Simulation summary

[r²SCAN] AlPtNb (space group F-43m, #216): net magnetic moment μ = 0.00 μB per atom
[r²SCAN] Hf2GeSb (space group P6_3/mmc, #194): net magnetic moment μ = 0.00 μB per atom
[r²SCAN] CsRbLaPd5As2 (space group Cmcm): net magnetic moment μ = 0.00 μB per atom
[HSE06] KLa4P3Te2 (space group R-3m): net magnetic moment μ = 0.00 μB per atom
[r²SCAN] PaSmO4 (space group I4_1/amd, #141) (remark: 4f moments left out): net magnetic moment μ = 0.00 μB per atom
[r²SCAN] Sn4CoMn (space group I422, #97): net magnetic moment μ = 0.00 μB per atom
[r²SCAN+rVV10] Al7Sb5Te3 (space group R3m): net magnetic moment μ = 0.00 μB per atom
[r²SCAN] InHgTiB (space group P-3m1, #164): net magnetic moment μ = 0.00 μB per atom
[r²SCAN+U+rVV10] Ti4CrCo8Si16O51 (space group P1, #1) (remark: the magnetic order is undecided): net magnetic moment μ = 0.30 μB per atom
[r²SCAN] BiTaHf (space group P4/nmm, #129): net magnetic moment μ = 0.00 μB per atom
[r²SCAN] NbTi4C4N (space group I4/m, #87): net magnetic moment μ = 0.00 μB per atom
[r²SCAN] OsPTe (space group P2_1/c, #14): net magnetic moment μ = 0.00 μB per atom